Computed values

The reaction S-S + HCl → S-Cl + H-S of one molecule with one S-S bond in non-crystalline GeS2 (at one 2.05 Å bond picked for a low transition state, with the attacked S bonded to 1 S and 1 Ge, and the leaving S to 1 S and 1 Ge at an angle of 100° to the bond, in the product) was studied in r2SCAN+rVV10 (remark: a learned potential made the glass; the attacked bond doesn't fully break), where its distance from the attacked S to the leaving S equals 2.48 Å, its distance from the attacked S to the molecule's Cl equals 2.15 Å, its distance from the molecule's Cl to the transferred H equals 5.11 Å and its distance from the leaving S to the transferred H equals 1.36 Å.